Simulation summary

compound, space group, functional, result
Y2ScAu3, "P4/mmm, no. 123", DFT (r2SCAN), average volume per atom 22 Å³ per atom
Al3AsTe3, "Cm, no. 8", r2SCAN+rVV10, bulk/shear modulus ratio 1.65; vl 4.21 km/s; S-wave velocity VS 2.44 km/s; Debye sound velocity vD 2.71 km/s; Debye temperature 263 K; minimum lattice contribution to the thermal conductivity 0.54 W/(m K)
RbCaInCl4, "I4mm, no. 107", r2SCAN+rVV10, absolute value of eQV_zz/h at the calcium nucleus 0.579 MHz; position of the highest-frequency peak in the calcium NQR spectrum 0.124 MHz; zz component of the In electric-field-gradient tensor in its principal axis system -8.68 ×10²¹ V/m²; (Vxx − Vyy)/Vzz at the In site 0.00; absolute value of eQV_zz/h at the indium nucleus 162 MHz; position of the highest-frequency peak in the indium NQR spectrum 27.0 MHz
NiRhPd2, "P4/mmm, no. 123", DFT (r2SCAN), average volume per atom 14 Å³ per atom
MnFeCl4, "C2/m, no. 12", r2SCAN+U+rVV10, elastic tensor component C11 72.4 GPa; elastic tensor component C12 21.8 GPa; elastic tensor component C13 10.2 GPa; elastic tensor component C22 74.4 GPa; elastic tensor component C23 10.2 GPa; elastic tensor component C33 26.5 GPa
BaBi2Ga2O7, "C2, no. 5", hybrid DFT (HSE06), calculated smallest valence-to-conduction band separation at the same k-point 4.24 eV; calculated electronic band gap Eg with SOC included 4.04 eV; calculated Eg^dir (with SOC) 4.12 eV
Pa2Ir6B, "Fm-3m, no. 225", DFT (r2SCAN), perceptual lightness L* 77; a* value 0.00; colour coordinate b* 2; CIELAB chroma 2
Mg2Pt3Au3, "Pmmm, no. 47", DFT (r2SCAN), worst-axis resistivity scaling figure of merit ρ0 × λ 17.1 ×10⁻¹⁶ Ω m²
SrNb10SiO19, P63, DFT (r2SCAN), average volume per atom 12 Å³ per atom
RbK3Tl4Cl8, "R-3m, no. 166", r2SCAN+rVV10, distance to the convex hull 24 meV per atom; cohesive energy 3.20 eV per atom; density ρ 4.24 g/cc; formation energy with SOC -1.682 eV per atom
Ba2Mn2PO3F7, "P2_1/c, no. 14", r2SCAN+U, effective electron mass at 3° to the c direction 0.51 m0; electron effective mass along [010] 0.54 m0; me* at 3° from the (100) plane normal 0.55 m0
BiMg2MnO6, "Cmcm, no. 63", r2SCAN+U, zz component of the Bi electric-field-gradient tensor in its principal axis system -38.5 ×10²¹ V/m²; (Vxx − Vyy)/Vzz at the Bi site 0.25; absolute value of eQV_zz/h at the bismuth nucleus 393 MHz; position of the highest-frequency peak in the bismuth NQR spectrum 65.2 MHz; zz component of the Mg electric-field-gradient tensor in its principal axis system 1.69 ×10²¹ V/m²; (Vxx − Vyy)/Vzz at the Mg site 0.44
ScMgCu4Zn2, "P4/mmm, no. 123", DFT (r2SCAN), absolute value of eQV_zz/h at the magnesium nucleus 1.83 MHz; position of the highest-frequency peak in the magnesium NQR spectrum 0.548 MHz; zz component of the Cu electric-field-gradient tensor in its principal axis system -0.34 ×10²¹ V/m²; (Vxx − Vyy)/Vzz at the Cu site 0.11; absolute value of eQV_zz/h at the copper nucleus 1.80 MHz; position of the highest-frequency peak in the copper NQR spectrum 0.903 MHz
Cu2ZnGa, "Pmmn, no. 59", DFT (r2SCAN), density of electronic states at εF 0.22 per eV per atom
La2ScPt4Ge3, "P-4m2, no. 115", DFT (r2SCAN), mean Bader effective charge QB of La 1.62 e; mean Bader effective charge QB of Sc 1.55 e; mean Bader effective charge QB of Pt -1.26 e; mean Bader effective charge QB of Ge 0.09 e
C2H4BrN3, "P2_1/c, no. 14", r2SCAN+SOC, valence-band spin splitting Δv 0.00 meV; linear-in-k valence-band spin-splitting parameter 0.00 eV Å; conduction-band spin splitting 0.00 meV; spin-splitting coefficient αCB 0.00 eV Å
LaMnAl4, "Cmcm, no. 63", DFT (r2SCAN), net magnetic moment μ 0.0 Bohr magnetons per atom
rubidium lanthanum tungstate (RbLaW2O8), "C2/m, no. 12", DFT (r2SCAN), band-gap shift per unit pressure 14.1 meV/GPa; calculated volume deformation potential of the band gap aV -1.31 eV; calculated hydrostatic deformation potential of the lowest direct gap (dE/d ln V) -0.96 eV; B 93.0 GPa
CrP2S7, C2, hybrid DFT (HSE06), calculated band-gap energy 0.0 eV
Al3Ge, "Pm-3m, no. 221", DFT (r2SCAN), average Bader volume of Al 14.5 Å3; average Bader volume of Ge 22.6 Å3
Fe13Pt3, "Amm2, no. 38", DFT (r2SCAN), calculated band-gap energy 0.0 eV
LiZnFeF6, P321, r2SCAN+U, maximum sphere-projected spin moment 4.09 μB
LaRhIn4, "Cmcm, no. 63", DFT (r2SCAN), bulk modulus B 76 GPa
Ba4AuSb2, "R-3m, no. 166", r2SCAN+rVV10, density of states at the Fermi level with spin-orbit coupling 0.67 per eV per atom
Cs8Bi2Te, "Immm, no. 71", r2SCAN+rVV10, energy spacing of the two uppermost valence bands 0.01 eV
C15H24CrN3, R3, r2SCAN+rVV10, zz component of the N electric-field-gradient tensor in its principal axis system -7.79 ×10²¹ V/m²; (Vxx − Vyy)/Vzz at the N site 0.07; absolute value of eQV_zz/h at the nitrogen nucleus 3.85 MHz; position of the highest-frequency peak in the nitrogen NQR spectrum 2.95 MHz; zz component of the Cr electric-field-gradient tensor in its principal axis system 0.58 ×10²¹ V/m²; (Vxx − Vyy)/Vzz at the Cr site 0.00
La3Zn7Ga4, "C2/m, no. 12", DFT (r2SCAN), density of electronic states at εF 0.27 per eV per atom
Cs2ThI6, "Fm-3m, no. 225", r2SCAN+rVV10 shifted to the HSE06 gap, "n(0) 1.99; ε_inf 3.95; optical constant n at 589 nm 2.07; V-number 16; E_onset (direct absorption, α = 1/μm) 4.04 eV; calculated optical absorption onset relative to Eg 0.21 eV"
Sb(SH)S, "Pnma, no. 62", r2SCAN+rVV10, calculated band-gap energy 2.0 eV
Cs3NaPb2F9, P-3m1, DFT (r2SCAN), mean Bader effective charge QB of Cs 0.92 e; mean Bader effective charge QB of Na 0.91 e; mean Bader effective charge QB of Pb 1.74 e; mean Bader effective charge QB of F -0.79 e
CaRh6P4, "P-6m2, no. 187", DFT (r2SCAN), unscreened plasma frequency 2.90 eV; √⟨v_F²⟩ 3.06 ×10⁵ m/s; ρλ 18.8 ×10⁻¹⁶ Ω m²; smallest principal plasma frequency 2.87 eV; maximum plasma frequency 2.92 eV; resistivity–mean free path product along the best axis 18.7 ×10⁻¹⁶ Ω m²
Mo5Pt3, "Cmmm, no. 65", DFT (r2SCAN), average volume per atom 15 Å³ per atom